Task: estimate the r2SCAN+rVV10 result for the removal of one surface atom as SiCl4(g) on initially bare β-Si3N4(10-10), after adsorbing 6.8 HCl per nm² (1.32 nm² cell) (remark: not checked against measurements; a rebuilt layer, which a real surface needn't reach; an upper bound).
Answer: lowest removal energy found among the sites, with any ligands supplied by the surface 3.29 eV

Q: What does RPBE//r2SCAN+rVV10 give for the removal of one surface atom as H2O(g) on fluorinated bixbyite In2O3(111), with 3.4 bridging F per nm², after adsorbing 4.5 HF per nm² (1.78 nm² cell) (remark: not checked against measurements; a rebuilt layer, which a real surface needn't reach; an upper bound)?
A: The lowest removal energy found among the sites, with any ligands supplied by the surface is 0.51 eV.

Task: estimate the HSE06//r2SCAN+rVV10 result for the removal of one surface atom as AsF3(g) on pristine GaAs(110) after adsorption of 2.2 HF/nm² (in-plane supercell area: 1.35 nm2) (remark: not checked against measurements; an upper bound).
Answer: lowest removal energy found among the sites, with any ligands supplied by the surface 4.47 eV

Task: estimate the rev-vdW-DF2//r2SCAN+rVV10 result for the removal of one surface atom as Cu(g) on initially clean Cu(100) after adsorption of 23.7 H atoms per nm² (in-plane supercell area: 1.01 nm2) (remark: not checked against measurements; a rebuilt layer, which a real surface needn't reach; an upper bound).
Answer: lowest removal energy found among the sites, with any ligands supplied by the surface 3.74 eV

Task: estimate the rev-vdW-DF2//r2SCAN+rVV10 result for the removal of one surface atom as Ni(g) on initially clean Ni(110) after adsorption of 23.6 H atoms per nm² (in-plane supercell area: 0.68 nm2) (remark: not checked against measurements; an upper bound; its electronic state is in doubt).
Answer: lowest removal energy found among the sites, with any ligands supplied by the surface 5.26 eV

Q: What does r2SCAN+rVV10 give for the removal of one surface atom as SiI4(g) on (2×1) Si(100) with H on every dimer atom, one each, after 6.8 nm⁻² of the H is displaced by I (in-plane supercell area: 1.18 nm2) (remark: not checked against measurements; an upper bound)?
A: The lowest removal energy found among the sites, with any ligands supplied by the surface is 6.06 eV.

Task: estimate the RPBE//r2SCAN+rVV10 result for the removal of one surface atom as RuCl3(g) on initially clean Ru(0001) after adsorption of 15.9 Cl atoms per nm² (in-plane supercell area: 0.76 nm2) (remark: not checked against measurements; a rebuilt layer, which a real surface needn't reach; an upper bound).
Answer: lowest removal energy found among the sites, with any ligands supplied by the surface 0.05 eV

Q: What does RPBE//r2SCAN+rVV10 give for the removal of one surface atom as NiCl2(g) on initially bare NiO(100) after substitution of 2.9 O per nm², each by 2 Cl (in-plane supercell area: 1.38 nm2) (remark: not checked against measurements; a rebuilt layer, which a real surface needn't reach; an upper bound; its electronic state is in doubt)?
A: The lowest removal energy found among the sites, with any ligands supplied by the surface is 0.70 eV.

Task: estimate the r2SCAN+rVV10 result for the removal of one surface atom as AlO(g) on initially clean Al(100) after adsorption of 25.1 O atoms per nm² (in-plane supercell area: 1.27 nm2) (remark: not checked against measurements; a rebuilt layer, which a real surface needn't reach; an upper bound).
Answer: lowest removal energy found among the sites, with any ligands supplied by the surface 8.25 eV

Task: estimate the r2SCAN+rVV10 result for the removal of one surface atom as NiF2(g) on initially bare NiAl(110), after adsorbing 26.0 F per nm² (0.92 nm² cell) (remark: not checked against measurements; a rebuilt layer, which a real surface needn't reach; an upper bound).
Answer: lowest removal energy found among the sites, with any ligands supplied by the surface 6.82 eV

Q: What does RPBE//r2SCAN+rVV10 give for the removal of one surface atom as InF3(g) on rearranged OH-terminated amorphous InGaZnO4 after adsorption of 3.4 HF/nm² (in-plane supercell area: 1.16 nm2) (remark: not checked against measurements; a rebuilt layer, which a real surface needn't reach; an upper bound; one patch of a glass that a learned potential made)?
A: The lowest removal energy found among the sites, with any ligands supplied by the surface is 2.15 eV.

Q: What does HSE06//r2SCAN+rVV10 give for the removal of one surface atom as NH3(g) on AlN(10-10), with one NH2 on each top Al and one H on each top N, after adsorbing 8.6 HF per nm² (0.93 nm² cell) (remark: not checked against measurements; a rebuilt layer, which a real surface needn't reach; an upper bound)?
A: The lowest removal energy found among the sites, with any ligands supplied by the surface is 0.85 eV.

Q: What does RPBE//r2SCAN+rVV10 give for the removal of one surface atom as Rh(g) on initially clean Rh(111) after adsorption of 12.1 H atoms per nm² (in-plane supercell area: 0.75 nm2) (remark: not checked against measurements; an upper bound; its electronic state is in doubt; r2SCAN+rVV10's magnetism here may be an artefact)?
A: The lowest removal energy found among the sites, with any ligands supplied by the surface is 5.96 eV.

Task: estimate the r2SCAN+rVV10 result for the removal of one surface atom as ZrBr4(g) on initially clean monoclinic ZrO2(-111) with 5.3 × 10¹⁴ O atoms per cm² replaced, each by 2 Br atoms (in-plane supercell area: 1.33 nm2) (remark: not checked against measurements; a rebuilt layer, which a real surface needn't reach; an upper bound).
Answer: lowest removal energy found among the sites, with any ligands supplied by the surface 3.34 eV

Q: What does r2SCAN+rVV10 give for the removal of one surface atom as H2O(g) on F-bearing a-Al2O3 + 1.8 HF(ads)/nm² in a rearranged geometry (in-plane supercell area: 1.11 nm2) (remark: not checked against measurements; a rebuilt layer, which a real surface needn't reach; an upper bound; one patch of a glass that a learned potential made)?
A: The lowest removal energy found among the sites, with any ligands supplied by the surface is 1.71 eV.

Q: What does r2SCAN+rVV10 give for the removal of one surface atom as H2O(g) on rearranged form of bare monoclinic HfO2(001), after adsorbing 5.7 HF per nm² (1.05 nm² cell) (remark: not checked against measurements; a rebuilt layer, which a real surface needn't reach; an upper bound)?
A: The lowest removal energy found among the sites, with any ligands supplied by the surface is 1.76 eV.